1. grain boundary diffusion of Ag along the Σ5 (210)[001] symmetric tilt grain boundary in fcc Cu: DFT-r2SCAN (remark: this method missed its lab check) energy of substitutional Ag above the most favourable Ag configuration there 0.00 eV, E(Ag_Cu + V_Cu pair) − E(most stable Ag state there) 0.11 eV, energy of the Ag interstitial/interstitialcy relative to the lowest-energy Ag configuration there 0.25 eV